According to HSE06 on r2SCAN geometries, an O atom (bonded to 3 In; 2.83 Å from the defect) at an O vacancy (charge 0; the missing O was bonded to 2 In and 1 Ga; nearest metals Ga at 1.7 Å, In at 1.9 Å, In at 2.7 Å, In at 3.5 Å and In at 3.6 Å) in glassy InGaZnO4 (remark: such values missed their lab check; a learned potential made the glass) has a quadrupole coupling C_Q of ¹⁷O of 5.55 MHz.